DFT results

BaMg2AgSi (I4mm), +3% biaxial strain in the (001) plane
functional: r²SCAN
energy relative to the unstrained cell: 9.917 meV/atom
mean in-plane stress, positive in tension: 2.118 GPa

CdI2-type HfTe₂
functional: optB88-vdW
density of states within about 0.2 eV of the Fermi level: 0.204 states/eV per atom
mean Fermi velocity: 3.649 10⁵ m/s
shear modulus (Hill average): 18.60 GPa
Young's modulus (Hill average): 45.54 GPa
elastic constant C11: 79.22 GPa
elastic constant C12: 16.97 GPa